At the r²SCAN with HSE06 band edges level, zinc-site aluminum in Zn4P6ON12 [I-43m] shows a trap level Et − Ev (+1/0) of 3.70 eV, a trap depth Ec − Et (+1/0) of 0.93 eV, a trap level Et − Ev (0/-1) of 3.75 eV and a trap depth Ec − Et (0/-1) of 0.89 eV.
According to r²SCAN with HSE06 band edges, zirconium-site aluminum in MgZrN2 [I41/amd] has a trap level Et − Ev (0/-1) of 0.00 eV and a trap depth Ec − Et (0/-1) of 1.59 eV.
At the HSE06 level, oxygen-site nitrogen in PdB2O4 [I-42d] (Wyck. 16e, frac. coords [0.07, 0.66, 0.25]) shows a trap level Et − Ev (0/-1) of 2.28 eV and a trap depth Ec − Et (0/-1) of 0.64 eV.
At the HSE06 level, an arsenic-site vacancy in CaMg2As2 [P-3m1] (remark: further charges may be stable) shows a trap level Et − Ev (+2/+1) of 0.10 eV, a trap depth Ec − Et (+2/+1) of 1.81 eV, a trap level Et − Ev (+1/0) of 1.88 eV and a trap depth Ec − Et (+1/0) of 0.03 eV.
At the HSE06 level, mercury-site lanthanum in Hg2Ge2AsP3 [C2] shows a trap level Et − Ev (+1/0) of 0.49 eV and a trap depth Ec − Et (+1/0) of 0.00 eV.
According to HSE06, silicon on the tellurium site in Cu2SiTe3 [Cc] (Wyckoff site 4a, x = 0.38, y = 0.08, z = 0.13) (remark: further charges may be stable) has a trap level Et − Ev (0/-1) of 0.03 eV, a trap depth Ec − Et (0/-1) of 0.84 eV, a trap level Et − Ev (-1/-2) of 0.11 eV and a trap depth Ec − Et (-1/-2) of 0.76 eV.
According to HSE06, a calcium divacancy (V(Ca)–V(Ca)) in alpha-calcium fluoride (remark: v_Ca–v_Ca(-3) may not be converged; v_Ca–v_Ca(-4) may not be converged) has a trap level Et − Ev (-3/-4) of 3.64 eV and a trap depth Ec − Et (-3/-4) of 5.81 eV.
At the HSE06 level, the nitrogen-nitrogen pair (N(O)–N(O)) in hafnon (hafnium silicate) shows a trap level Et − Ev (+2/+1) of 2.20 eV, a trap depth Ec − Et (+2/+1) of 5.04 eV, a trap level Et − Ev (+1/0) of 2.53 eV, a trap depth Ec − Et (+1/0) of 4.71 eV, a trap level Et − Ev (0/-2) of 3.45 eV and a trap depth Ec − Et (0/-2) of 3.80 eV.
At the HSE06 level, selenium-site arsenic in Hg2P2Se6 [C2/c] (site (0.13, 0.2, 0.61), multiplicity 8, Wyckoff letter f) (remark: further charges may be stable) shows a trap level Et − Ev (+3/+1) of 0.37 eV, a trap depth Ec − Et (+3/+1) of 1.53 eV, a trap level Et − Ev (+1/-1) of 0.67 eV and a trap depth Ec − Et (+1/-1) of 1.23 eV.
According to HSE06, oxygen-site carbon in Nb2O2(SO4)3 [Pna21] (Wyckoff site 4a, x = 0.21, y = 0.47, z = 0.04) has a trap level Et − Ev (-1/-2) of 4.64 eV and a trap depth Ec − Et (-1/-2) of 0.11 eV.
According to r²SCAN with HSE06 band edges, a zinc self-interstitial in zinc cyanamide [I-42d] (remark: further charges may be stable) has a trap level Et − Ev (+2/0) of 2.71 eV and a trap depth Ec − Et (+2/0) of 2.19 eV.
At the PBE0 level, the silicon-titanium pair (Si(Hf)–Ti(Hf)) in polar orthorhombic hafnium oxide [Pca21] (remark: the host may rearrange around Si_Hf–Ti_Hf(+2)) shows a trap level Et − Ev (+2/+1) of 0.99 eV.
At the r²SCAN+rVV10 with HSE06 band edges level, a barium-site vacancy in rock-salt barium telluride shows a trap level Et − Ev (-1/-2) of 0.77 eV and a trap depth Ec − Et (-1/-2) of 1.54 eV.
According to r²SCAN+rVV10 with HSE06 band edges, tellurium-site nitrogen in Cu2HgSnTe2Se2 [C2] has a trap level Et − Ev (0/-1) of 0.04 eV and a trap depth Ec − Et (0/-1) of 0.33 eV.
At the DD-RSH-CAM level, interstitial Te in Mg4TeSe3 [R3m] (remark: further charges may be stable) shows a trap level Et − Ev (0/-1) of 2.81 eV and a trap depth Ec − Et (0/-1) of 0.42 eV.
At the r²SCAN+rVV10 with HSE06 band edges level, a hydrogen interstitial in platinum disulfide [R-3m] shows a trap level Et − Ev (+1/0) of 1.08 eV, a trap depth Ec − Et (+1/0) of 0.68 eV, a trap level Et − Ev (0/-1) of 1.43 eV and a trap depth Ec − Et (0/-1) of 0.33 eV.
According to HSE06, As on C's site next to O on C's site in C [Fd-3m] (remark: As_C–O_C(0) has rearranged away from the named sites; As_C–O_C(-1) is lower with its parts further apart) has a trap level Et − Ev (0/-1) of 3.46 eV and a trap depth Ec − Et (0/-1) of 1.84 eV.
According to r²SCAN with HSE06 band edges, Ho on Cs's site in Cs2I4O11 [P21/c] (site 4e at 0.37 0.25 0.43) (remark: further charges may be stable; 4f levels left out) has a trap level Et − Ev (+2/0) of 2.41 eV and a trap depth Ec − Et (+2/0) of 1.92 eV.
At the r²SCAN+rVV10 with HSE06 band edges level, an antimony-site vacancy in Li2Ba2SbAs [P-6m2] (remark: further charges may be stable) shows a trap level Et − Ev (+2/+1) of 0.38 eV, a trap depth Ec − Et (+2/+1) of 0.96 eV, a trap level Et − Ev (+1/0) of 1.33 eV and a trap depth Ec − Et (+1/0) of 0.01 eV.
According to HSE06, N on O's site in calcite-type ScBO3 [R-3c] (remark: further charges may be stable) has a trap level Et − Ev (+3/+2) of 1.47 eV, a trap depth Ec − Et (+3/+2) of 4.83 eV, a trap level Et − Ev (+2/+1) of 1.64 eV, a trap depth Ec − Et (+2/+1) of 4.66 eV, a trap level Et − Ev (+1/0) of 1.81 eV and a trap depth Ec − Et (+1/0) of 4.49 eV.
According to DD-RSH-CAM, titanium-site aluminum in TiSn9O20 [C2/m] (remark: further charges may be stable) has a trap level Et − Ev (0/-1) of 1.86 eV and a trap depth Ec − Et (0/-1) of 2.61 eV.
At the r2SCAN level, a magnesium divacancy (V(Mg)–V(Mg)) in magnesium oxide [Fm-3m] (remark: v_Mg–v_Mg(0) can rearrange into a lower defect; the host may rearrange around v_Mg–v_Mg(0)) shows a trap level Et − Ev (0/-2) of 0.39 eV.
According to r²SCAN with HSE06 band edges, Nb on Ta's site in Li2TaNbO6 [R3] (remark: further charges may be stable) has a trap level Et − Ev (+4/+3) of 0.89 eV, a trap depth Ec − Et (+4/+3) of 4.21 eV, a trap level Et − Ev (+3/0) of 0.91 eV, a trap depth Ec − Et (+3/0) of 4.19 eV, a trap level Et − Ev (0/-1) of 4.57 eV and a trap depth Ec − Et (0/-1) of 0.54 eV.
At the PBE0 level, the aluminum-vacancy pair (Al(Ga)–V(Ga)) in beta-gallium oxide (remark: the host may rearrange around Al_Ga–v_Ga(-2); Al_Ga–v_Ga can rearrange into a lower defect) shows a trap level Et − Ev (-1/-2) of 2.43 eV and a trap level Et − Ev (-2/-3) of 2.52 eV.
At the r2SCAN level, the boron-gallium pair (B(Si)–Ga(Si)) in 4H-silicon carbide [P63mc] shows a trap level Et − Ev (0/-1) of 0.23 eV and a trap level Et − Ev (-1/-2) of 0.73 eV.
At the r²SCAN+rVV10 with HSE06 band edges level, magnesium-site aluminum in ordered Mg0.2Cd0.8S [I-4] shows a trap level Et − Ev (+1/0) of 2.54 eV and a trap depth Ec − Et (+1/0) of 0.04 eV.
According to HSE06, tellurium-site nitrogen in Cu2HfTe2Se [C2/m] (4i position, fractional coordinates 0.42, 0, 0.63) has a trap level Et − Ev (0/-1) of 0.02 eV and a trap depth Ec − Et (0/-1) of 0.86 eV.
At the HSE06 level, oxygen-site fluorine in calcium diselenite [Pbca] (8c lattice site at (0.1, 0.52, 0.18) in reduced coordinates) (remark: further charges may be stable) shows a trap level Et − Ev (+1/0) of 2.31 eV, a trap depth Ec − Et (+1/0) of 2.59 eV, a trap level Et − Ev (0/-1) of 3.00 eV and a trap depth Ec − Et (0/-1) of 1.90 eV.
According to DD-RSH-CAM, beryllium-site lithium in Zn4BeS5 [I-4m2] (remark: further charges may be stable) has a trap level Et − Ev (+1/-1) of 0.45 eV and a trap depth Ec − Et (+1/-1) of 4.01 eV.
At the r²SCAN with HSE06 band edges level, F on S's site in Ag2MgSiS4 [I-4] shows a trap level Et − Ev (+1/-1) of 2.08 eV and a trap depth Ec − Et (+1/-1) of 0.85 eV.
At the HSE06 level, a fluorine self-interstitial in ZnPtF6 [R-3] (remark: further charges may be stable) shows a trap level Et − Ev (0/-1) of 1.82 eV and a trap depth Ec − Et (0/-1) of 2.55 eV.
According to r²SCAN+rVV10 with HSE06 band edges, mercury on the tellurium site in cinnabar-type mercury telluride has a trap level Et − Ev (0/-2) of 0.76 eV and a trap depth Ec − Et (0/-2) of 0.20 eV.